Calculated properties

PET-OMat-S (machine-learned potential) predicts that YCu4P2 (space group P42/mnm) has an energy of formation of -0.56 eV/atom.

DFT-LDA gives HfSeTe (space group Pm) (remark: doubtful: it includes the strain energy of another functional's geometry) an energy of formation of -1.07 eV/atom.

PET-OMat-S (machine-learned potential) gives Sn$_2$Ge$_6$S$_4$TeSe$_3$ (space group Cm) an energy of formation of -0.24 eV/atom.

SevenNet-0 (machine-learned potential) predicts that Co11Si5 (space group Pm-3m) has an energy of formation of -0.41 eV/atom.

r2SCAN+rVV10+SOC predicts that Sc4IrBi2 (space group I4/mcm) (remark: doubtful: it includes the strain energy of another functional's geometry) has an energy of formation of -0.86 eV/atom.

MACE-MPA-0 (machine-learned potential) predicts that MgVGe (space group P4/nmm) has an energy of formation of -0.24 eV/atom.

PET-OMat-S (machine-learned potential) gives Y$_2$CuAl$_3$ (space group P3m1) an energy of formation of -0.46 eV/atom.

DFT (PBEsol) predicts that CaBi2O6 (space group P-31m) has an energy of formation of -1.41 eV/atom.

BEEF-vdW gives MnCoPtNi$_6$ (space group Cm) (remark: doubtful: it includes the strain energy of another functional's geometry) an energy of formation of -0.03 eV/atom.

r2SCAN+SOC gives Au2Ag3 (space group R-3m) an energy of formation of -0.05 eV/atom.

HSE06 hybrid DFT gives Sr$_2$YAgSe$_4$ (space group P2/m) an energy of formation of -1.79 eV/atom.

HSE06 hybrid DFT predicts that Fe$_2$Sc$_4$SiGe$_3$ (space group Cm) (remark: doubtful: it includes the strain energy of another functional's geometry) has an energy of formation of -0.63 eV/atom.